With rev-vdW-DF2, we obtain for the elementary step *HF → *F + *H on Rh(100) (remark: this method missed its lab check) an activation barrier from the adsorbed reactant of 0.38 eV and an energy of the transition state relative to the gas-phase reactant of 0.18 eV.

Calculations on the reaction Pt(CH3)2(Cp)* → Pt(CH3)(Cp)* + CH3* on Si-terminated PtSi(011) (axes b < a < c) with rev-vdW-DF2 (remark: this method missed its lab check) yield an activation barrier from the adsorbed reactant of 0.49 eV.

With RPBE//rev-vdW-DF2, we obtain for the reaction Ru(CH3)Cp(CO)2* → Ru(cyclo[CCHCHCHCH])(CH3)(CO)2* + H* on Ru(0001) precovered with 7.5 NH per nm² (periodic surface cell of 1.59 square nanometres) (remark: the layer has a lower arrangement that the search missed; the reactant is unbound in this method, so this means little) an activation barrier from the adsorbed reactant of 0.62 eV.

With RPBE//rev-vdW-DF2, we obtain for CH₃C(N)NC(a) → CH₂C(N)NC(a) + H(a) on RuAl(110)-Al/Ru an activation barrier from the adsorbed reactant of 1.19 eV.